RPBE run on Zr2WMoS8 [P3m1], neutral S vacancy (site 6 of 8), 36-atom cell finished: density of states within about 0.4 eV of the Fermi energy = 0.283 states/eV per atom
hybrid DFT (HSE06) run on Pb2TeS [R-3m], (11-20) facet, 6.5 Å thick finished: ionization energy = 4.60 eV